DFT results

Formula	Space group	Method	Formation energy [eV per atom]
Sc3C2Cl	P-3m1	r2SCAN+rVV10	-1.25
BaFeNiSb2	I-4m2	DFT-r2SCAN	-0.47
Cs2ScInF6	Fm-3m	DFT-r2SCAN	-3.30
MnVO3	Cc	r2SCAN+rVV10	-2.41
PBr6Cl11	R3	r2SCAN+D3	-0.33
Nd2O2(SO4)	C2/c	r2SCAN+rVV10	-2.97
MnCuP	P-62m	DFT-PBE	-0.19
Ca2GeSiN4	Cm	r2SCANh	-0.98
Na4O(O2)	C2/m	DFT-PBE	-1.09
double perovskite Sr2YIrO6	P21/c	DFT-r2SCAN	-2.60
Ba2SrWO6	P21/c	DFT-r2SCAN	-3.00
NiHf2Te2	P63/mmc	r2SCAN+rVV10	-0.44
Ba2CoSbO6	R-3m	DFT-r2SCAN	-2.22
Hf8Pd11	P4mm	DFT-r2SCAN	-0.66
PmAu4Zn	F-43m	DFT-r2SCAN	-0.41
Ba2SrInO	P4/mmm	DFT-PBEsol	-1.30
TiCl2F	Immm	DFT-r2SCAN	-2.54
MnBrCl	Pna21	r2SCAN+U	-1.41
CoMoI5	Ama2	r2SCAN+U+rVV10	-0.35
SrFeAsF	P4/nmm	DFT-r2SCAN	-2.03
MnFeSb	P4/nmm	r2SCAN+rVV10	-0.05
SrLu2PtO6	P21	DFT-PBE	-2.47
Ge4TeSe3	R-3m	r2SCAN+rVV10	-0.19
CdZnTe2	R3m	r2SCAN+D3	-0.51